Simulation summary

## α-cristobalite SiO2(101) with 4.9 single silanols per nm², reaction O-Ge(OEt)3* + Se(SiMe3)2 → O-Ge(OEt)2(Se(SiMe3))* + SiMe3(OEt) (ligand swap with a co-reactant; following O-H* + Ge(OEt)4 → O-Ge(OEt)3* + EtOH; the grafted Ge is bonded to one O of the surface), 1.63 nm² cell
r2SCAN+rVV10 results
highest occupied level of the slab relative to the vacuum level after the reaction and removal of any gaseous product: -6.08 eV
vacuum-referenced LUMO level of the slab after the step and desorption of any gaseous product: -1.24 eV
difference in surface-normal dipole per cell, reacted surface without any gaseous product minus the step's starting surface (positive towards the vacuum): 0.50 e Å

## hydroxylated m-ZrO$_2$(001) with 7.5 bridging OH per nm², etch step *Zr + *OH + HF(g) + H2O(g) → *Zr-F + H2O(g) + H2O(g) (HF turning OH into H2O, with H2O as the proton's relay), periodic slab with a lateral area of 1.07 nm²
r2SCAN+rVV10 results
highest occupied energy level of the slab relative to vacuum after the reaction step and removal of any gaseous product: -7.10 eV
E$_{LUMO}$ − E$_{vac}$ of the slab (after the step, any gaseous product desorbed): -2.81 eV
shift in the out-of-plane dipole per cell relative to the pre-step surface (positive toward vacuum, after reaction and loss of any volatile product): -0.08 e Å

## β-Si$_3$N$_4$(0001) with NH$_2$ at 6.0 × 10¹⁴ cm⁻² and NH at 6.0 × 10¹⁴ cm⁻², reaction N-H* + Ti(OEt)4 → N-Ti(OEt)3* + EtOH (first ligand exchange), periodic cell with a 1.50 nm² cross section
r2SCAN+rVV10 results
E$_{HOMO}$ − E$_{vac}$ of the slab before the reaction step: -4.24 eV
lowest unoccupied orbital energy of the unreacted slab on the vacuum scale: -0.54 eV
outward dipole change Δμ per cell (TS − initial surface): -0.01 e Å

## Ge(110), with one H on each top Ge atom, etch step (*Ge)(*GeH)2Ge• + FNO(g) → (*Ge)(*GeH)2GeF + NO(g) (the dangling bond taking F from FNO), 1.36 nm² cell
r2SCAN+rVV10 results
remark: its k-points omit Γ, so the gap may be too wide
E$_{HOMO}$ − E$_{vac}$ of the slab before reaction: -4.88 eV
slab conduction band minimum (CBM) including surface states, relative to vacuum, before reaction: -4.07 eV
highest occupied energy level of the slab relative to vacuum after the reaction step and removal of any gaseous product: -5.18 eV
E$_{LUMO}$ − E$_{vac}$ of the slab (after the step, any gaseous product desorbed): -3.05 eV

## clean β-Ga$_2$O$_3$(010) surface, etch step *Ga + *OH + HF(g) → *Ga-F + H2O(g) (HF turning OH into H2O; once the site has reacted with 1 HF), periodic slab with a lateral area of 1.37 nm²
r2SCAN+rVV10 results
remark: the surface is metastable, as it has a lower form
highest occupied energy level of the slab relative to vacuum after the reaction step and removal of any gaseous product: -6.71 eV
E$_{LUMO}$ − E$_{vac}$ of the slab (after the step, any gaseous product desorbed): -4.83 eV
shift in the out-of-plane dipole per cell relative to the pre-step surface (positive toward vacuum, after reaction and loss of any volatile product): -0.13 e Å

## hydroxylated m-HfO$_2$($\bar{1}$11) slab carrying 2.3 terminal OH and 2.3 bridging OH groups per square nanometre, reaction OH* + MeOH → OMe* + H2O (surface group's replacement), periodic cell with a 1.31 nm² cross section
r2SCAN+rVV10 results
E$_{HOMO}$ − E$_{vac}$ of the slab before the reaction step: -7.02 eV
lowest unoccupied orbital energy of the unreacted slab on the vacuum scale: -2.18 eV
highest occupied level of the slab relative to the vacuum level after the reaction and removal of any gaseous product: -6.31 eV
vacuum-referenced LUMO level of the slab after the step and desorption of any gaseous product: -1.92 eV

## AlN(10$\bar{1}$0) passivated with a single OH on every outermost Al and a single H on every outermost N, etch step *Al + *OH + HF(g) + HF(g) → *Al-F + HF(g) + H2O(g) (HF turning OH into H2O, with a second HF as the proton's relay), periodic slab with a lateral area of 0.93 nm²
r2SCAN+rVV10 results
remark: the surface is metastable, as it has a lower form
highest occupied energy level of the slab relative to vacuum after the reaction step and removal of any gaseous product: -7.17 eV
E$_{LUMO}$ − E$_{vac}$ of the slab (after the step, any gaseous product desorbed): -2.06 eV
shift in the out-of-plane dipole per cell relative to the pre-step surface (positive toward vacuum, after reaction and loss of any volatile product): -0.11 e Å

## unpassivated GaN(10$\bar{1}$0) surface, etch step *GaCl2 + Cl2(g) → *GaCl2-Cl + Cl (on 1 N), where Cl is shared with Ga (Cl2 splitting its Cl-Cl bond; once the site has reacted with 2 Cl2), periodic slab with a lateral area of 0.99 nm²
r2SCAN+rVV10 results
remark: the reference surface relaxed to a lower form; the site starts with other ligands than the equation's
E$_{HOMO}$ − E$_{vac}$ of the slab before reaction: -6.45 eV
slab conduction band minimum (CBM) including surface states, relative to vacuum, before reaction: -4.77 eV

## 2×1-reconstructed Si(001) with all other surface sites terminated by Cl, reaction C2H2(g) → C2H2* (addition to dangling bonds; one C atom bonds to each site) at the two atoms of one dimer (bare Si and bare Si), periodic cell with a 2.36 nm² cross section
r2SCAN+rVV10 results
remark: its k-points omit Γ, so the gap may be too wide
E$_{HOMO}$ − E$_{vac}$ of the slab before the reaction step: -6.06 eV
lowest unoccupied orbital energy of the unreacted slab on the vacuum scale: -4.90 eV

## hydroxylated rutile SnO2(110), with 4.7 terminal OH and 4.7 bridging OH per nm², etch step *Sn + *OH + HBr(g) → *Sn-Br + H2O(g) (HBr turning OH into H2O), periodic slab with a lateral area of 1.29 nm²
r2SCAN+rVV10 results
remark: sensitive to the slab's thickness
E$_{HOMO}$ − E$_{vac}$ of the slab before reaction: -7.49 eV
slab conduction band minimum (CBM) including surface states, relative to vacuum, before reaction: -5.20 eV
highest occupied energy level of the slab relative to vacuum after the reaction step and removal of any gaseous product: -7.37 eV
E$_{LUMO}$ − E$_{vac}$ of the slab (after the step, any gaseous product desorbed): -5.39 eV

## bare C-type (bixbyite) Y$_2$O$_3$(111), etch step *OH + *OH → *O + H2O(g) (H2O forming from OH and a neighbouring OH; once the site has reacted with 2 HCl), periodic slab with a lateral area of 1.94 nm²
r2SCAN+rVV10 results
highest occupied energy level of the slab relative to vacuum after the reaction step and removal of any gaseous product: -6.12 eV
E$_{LUMO}$ − E$_{vac}$ of the slab (after the step, any gaseous product desorbed): -2.79 eV
shift in the out-of-plane dipole per cell relative to the pre-step surface (positive toward vacuum, after reaction and loss of any volatile product): -0.33 e Å

## fluorinated bixbyite In$_2$O$_3$(111) at a bridging F coverage of 3.4 nm⁻², etch step *InF + *O + HF(g) + HF(g) → *InF-F + *O-H + HF(g) (HF splitting its H-F bond over InF and O, with a second HF as the proton's relay), at a site with one In that starts bonded to O at 2.15, O at 2.16, O at 2.20, O at 2.25, O at 2.27 and F at 2.28 Å, 1.78 nm² cell
r2SCAN+rVV10 results
E$_{HOMO}$ − E$_{vac}$ of the slab before reaction: -7.26 eV
slab conduction band minimum (CBM) including surface states, relative to vacuum, before reaction: -5.52 eV
highest occupied energy level of the slab relative to vacuum after the reaction step and removal of any gaseous product: -7.43 eV
E$_{LUMO}$ − E$_{vac}$ of the slab (after the step, any gaseous product desorbed): -5.66 eV